Computed values

DFT-HSE06 gives Be substituting for C in 4H-SiC in P63mc, no. 186 (4H polytype, charge +1, spin 3/2, on the quasi-cubic site of C, about C3v symmetry, nucleus: C with 4 Si at 1.87 to 1.89 Å, 3.17 Å from the atom with the most spin, mean of 3 alike) (remark: this charge is never the stable one) a principal ¹³C hyperfine value (smallest in size) of 2.78 MHz, a principal ¹³C hyperfine value (middle in size) of 3.45 MHz, a principal ¹³C hyperfine value (largest in size) of 8.91 MHz and a core-polarization part of the isotropic ¹³C hyperfine coupling of -2.00 MHz.